Compound	Space group	System	Theory	Remark	Result
magnesium germanium diarsenide (MgGeAs2)	P41212	-	r2SCAN+rVV10	-	ΔHf -0.27 eV atom⁻¹
BaGa3SbO5	P1	-	DFT-r2SCAN	-	V/N 16.6 A^3/atom
holmium osmium iridium boride HoOsIr2B	P4/mmm	-	DFT-r2SCAN	-	ΔHf -0.56 eV atom⁻¹
AgTaSb2S6	R-3m	-	r2SCAN+rVV10	-	V/N 27.1 A^3/atom
ZrFe4P2	P42/mnm	-	DFT-r2SCAN	-	maximum on-site magnetic moment 2.47 μ_B; μ_0M_s 1.22 T; abs(P(EF)) 45 %; lowest energy among non-FM spin configurations, referenced to FM 37 meV per magnetic atom
Y3BO3N2	R3m	-	DFT-r2SCAN	-	density ρ 4.67 g cm⁻³; cohesive energy per atom 6.86 eV atom⁻¹
LiSi2BN4	I-4	-	DFT-r2SCAN	-	density ρ 3.28 g cm⁻³; energy relative to competing phases 240 meV/atom; cohesive energy per atom 5.63 eV atom⁻¹
silver titanium vanadium oxide AgTiVO5	P21/c	-	PET-MAD, harmonic, on a structure that the potential relaxed and DFT didn't	-	lowest zone-center optical phonon frequency (MLIP, imaginary shown as negative) 41 cm⁻¹; ML-potential frequency of the top Gamma-point phonon excluding the LO shift 926 cm⁻¹; lowest cell-doubling zone-boundary phonon frequency (MLIP, imaginary modes shown as negative) 30 cm⁻¹; largest imaginary phonon frequency from a machine-learning potential (given as negative, 0 if none) 0 cm⁻¹; maximum phonon frequency (machine-learning potential) 948 cm⁻¹; average vibrational frequency calculated with a machine-learned force field 345 cm⁻¹
Sr2RuO5	P212121	-	DFT-r2SCAN	-	calculated electronic band gap 0.60 eV
indium aluminum tin nitride InAlSn3N4	Pc	-	r2SCAN+rVV10	-	ΔHf -0.33 eV atom⁻¹
niobium selenide Nb5Se8	C2/m	-	PBEsol+DMFT at 600 K with a fixed double counting, paramagnetic	-	energy gap from paramagnetic DMFT 0.0 eV; DMFT mass enhancement 1.30; γ_DMFT per f.u. 11.6 mJ/(mol K²); maximum DMFT instantaneous local moment √⟨m_z²⟩ 1.83 μ_B; largest long-lived local moment along one axis in paramagnetic DMFT 0.59 μ_B
tantalum germanide Ta5Ge	R-3m	-	DFT-r2SCAN	-	magnetic moment 0.00 μ_B/atom
CsMnIO6	P21/m	-	r2SCAN+U	-	V/N 14.1 A^3/atom
ordered K0.5Na0.5AgTe	C2/m	-	r2SCAN+rVV10	-	density ρ 5.03 g cm⁻³; cohesive energy per atom 2.87 eV atom⁻¹
LiCaNdF6	P3	(10-10) surface, another cut	DFT-r2SCAN	perhaps lowered by a distortion	surface energy σ 0.98 J/m²
Ca3ZrO5	C2/m	-	DFT-r2SCAN	-	V/N 14.7 A^3/atom
intermetallic HfMo2Mn	P3m1	-	DFT-r2SCAN	-	ΔHf -0.03 eV atom⁻¹
vanadium molybdenum sulfide V2MoS6	P3m1	-	r2SCAN+rVV10	the magnetic order is undecided	maximum on-site magnetic moment 0.94 μ_B; μ_0M_s 0.13 T; abs(P(EF)) 1 %; lowest energy among non-FM spin configurations, referenced to FM 0.0 meV per magnetic atom
intermetallic NaIn3	Pm-3m	(100) face	DFT-r2SCAN	-	surface energy σ 0.43 J/m²
HfO(CO3)	P21/c	without spin polarization	r2SCAN+rVV10	-	density ρ 6.01 g cm⁻³; cohesive energy per atom 6.84 eV atom⁻¹
ordered Hf0.25Zr0.25Ti0.5Mn2	R3m	-	DFT-r2SCAN	-	calculated electronic band gap 0.00 eV
intermetallic SrTiCu	P4/nmm	-	DFT-r2SCAN	-	ΔHf 0.15 eV atom⁻¹
manganese nickel nitride Mn3Ni2N	P4132	-	DFT-r2SCAN	-	V/N 11.0 A^3/atom
nickel cobalt scandium fluoride NiCoScF7	C2/m	-	r2SCAN+U	-	magnetic moment 0.00 μ_B/atom